1. Si$_{5}$C(11$\bar{2}$0) surface in #156, 5.4 Å film: PBE DOS near E$_{F}$ (about ±0.2 eV) 0.276 states/eV per atom
2. B3 TiC: LDA calculated band-gap energy 0.33 eV